Calculated properties

Si(001)-(2×1) with all other surface sites capped by H, reaction Ga(C2H5)3(g) → Ga(C2H5)2* + C2H5* (dissociative adsorption) at the two atoms of one dimer (bare Si and bare Si), lateral cell area of 2.36 nm² / r2SCAN+rVV10 / change in zero-point energy on adsorption, before reaction 0.01 eV / zero-point energy correction to the reaction energy from the separated reactants to the product 0.07 eV